Simulation summary

Ge dangling bond backed by Si_2Ge, with added F, in the interface region of SiO₂ on a strain-relaxed Si₀.₇₅Ge₀.₂₅(001) substrate, at a depth of 1.4 Å in the Si₀.₇₅Ge₀.₂₅ from interface 1
functional: HSE
remark: one site in one model
net spin polarization N↑ − N↓ in charge state 0: 0.00 μ_B
nearest-neighbor distance of the F atom, to Ge, charge state 0: 1.758 Å
net atomic charge on the F atom from IAO population analysis, charge state 0: -0.53 e